Simulation summary

Formula & Space group & Case & Theory & Remark & Result & experimental value \\
\hline
BaTiO3 & Pm & - & PW91 & - & computed band gap 1.86 eV & BaTiO3 (P4mm): band gap = 3.3 eV (n-type) \\
CrWN2 & Pmm2 & applied [010]–[001] shear of +1.5% & GGA-PBE & doubtful & density of states within about 0.2 eV of the Fermi level 0.648 states/eV per atom; mean Fermi velocity 3.240 10⁵ m/s; energy relative to the unstrained cell 1.491 meV/atom; shear stress 3.409 GPa & - \\
In6As2PSb3 & P31m & - & SevenNet-l3i5 (machine-learned potential) & - & elastic constant C44 15.27 GPa & - \\
W3GeSi5 & Cm & -1.5% uniaxial strain along [010] & LDA & doubtful & density of states within about 0.2 eV of the Fermi level 0.098 states/eV per atom & - \\
ordered In0.5Ga0.5S & P-6m2 & biaxially strained by +4.5% in the (0001) plane & optB88-vdW & without LO-TO splitting & highest zone-center phonon 277 cm-1 & - \\
FeSn & P6/mmm & on the lattice of FeGe & GGA-PBEsol & - & magnetic moment 0.58 μB/atom & - \\
WIr & Pm-3m & - & GGA-PBEsol & - & density 20.54 g/cm³; mean distance to the nearest neighbour 2.703 Å; lattice constant a 3.121 Å; mean distance from the Ir site to its 8 nearest neighbours 2.703 Å & - \\
YTaO4 & P-4m2 & at a pressure of 1.5 GPa & GW (G0W0 from PBE) & - & computed band gap 3.81 eV & YTaO4 (phase not stated) at ambient pressure: optical gap = 5.0 eV (luminescence excitation spectrum) \\
SnGe7 & Pmm2 & +0.8% biaxial strain in the (001) plane & PET-OMat-S (machine-learned potential) & - & volume 25.8 Å³/atom & - \\
Sr2TiRuO6 & I4/m & +2.4% biaxial strain in the (001) plane & GGA-PBE & - & strain normal to the (001) plane -1.596 % & - \\
In2BN3 & P6_3mc & - & LDA & - & hole mass (harmonic mean over directions) 0.201 m_e & - \\
Li5NCl2 & R-3m & uniaxially strained by -0.75% along [1-100] & r²SCAN & - & computed smallest direct gap 2.685 eV & - \\
NiPtCuAl & F-43m & - & MACE-MPA-0 (machine-learned potential) & - & volume 13.1 Å³/atom & - \\
Ag4OS & P-43m & - & MACE-MPA-0 (machine-learned potential) & - & volume 22.5 Å³/atom & - \\
W3NbS7Se & P3m1 & biaxially strained by +1% in the (0001) plane & GFN1-xTB (tight binding) & - & volume 17.4 Å³/atom & - \\
MgBe2P2 & P-3m1 & - & rSCAN & - & elastic constant C33 192.8 GPa; elastic constant C44 45.50 GPa; Poisson's ratio (Hill average) 0.221; longitudinal speed of sound in a polycrystal 8.614 km/s; transverse speed of sound in a polycrystal 5.156 km/s; elastic Debye temperature 702.0 K & - \\
Ga4P2AsSb & Cm & - & GGA-PBE & - & bulk modulus 62 GPa & - \\
Ta2VMn3Ga3 & Ima2 & - & GGA-PBE & - & formation energy -0.12 eV/atom & - \\
SrCuOS & Pmmm & - & GGA-PBEsol & without LO-TO splitting & highest zone-center phonon 444 cm-1 & - \\
ordered Ga0.5Al0.5N & Cm & - & RPBE+D3 & - & computed band gap 3.11 eV & - \\
CoPtGe2 & P2_1 & - & MACE-MPA-0 (machine-learned potential) & doubtful: it relaxed to a cell whose proportions differ from the given one's by over 8% & volume 14.7 Å³/atom & - \\
ordered SnS0.75Se0.25 & Imm2 & uniaxially strained by -1% along [100] & LDA & - & energy relative to the unstrained cell 0.557 meV/atom; uniaxial stress, positive in tension -0.770 GPa & - \\
Sn2Ge7Si & R3m & - & MACE-MPA-0 (machine-learned potential) & - & bulk modulus 63 GPa & - \\
HfGeO4 & Cmmm & - & GGA-PBE & - & lowest optical phonon at the zone centre (negative if imaginary) 138.1 cm⁻¹; mean electronic relative permittivity 4.711; long-wavelength refractive index (mean over directions) 2.171 & - \\
ordered Cd0.5Zn0.5Se & R3m & - & GGA-PBEsol & - & formation energy -0.59 eV/atom & - \\
ordered In0.75Ga0.25Se & Cmmm & - & r²SCAN & - & lowest optical phonon at the zone centre (negative if imaginary) 28.60 cm⁻¹ & - \\
PtSn4 & Ccce & -3.6% biaxial strain in the (001) plane & LDA & - & density of states within about 0.2 eV of the Fermi level 0.275 states/eV per atom; energy relative to the unstrained cell 32.19 meV/atom; mean in-plane stress, positive in tension -6.757 GPa & - \\
CuGaBTe4 & I-4 & -3% [001] uniaxial strain, lateral dimensions fixed & GGA-PBE & - & mean distance to the nearest neighbour 2.381 Å; shortest distance from Te to its first shell of neighbours 2.289 Å; longest distance from Te to its first shell of neighbours 2.652 Å & - \\
RbO4I & F-43m & at a pressure of 1.5 GPa & mBJ & - & computed smallest direct gap 4.454 eV & - \\
Ba2AlNbO6 & P4/mmm & at a pressure of 7.5 GPa & r²SCAN & - & computed smallest direct gap 1.065 eV & - \\
Sc2AlGa3N6 & Cm & at a pressure of 6 GPa & HSEsol & - & computed smallest direct gap 3.066 eV & - \\
HfZr4C2N3 & Cm & biaxially strained by -0.8% in the (001) plane & GGA-PBE & - & computed band gap 0.00 eV & - \\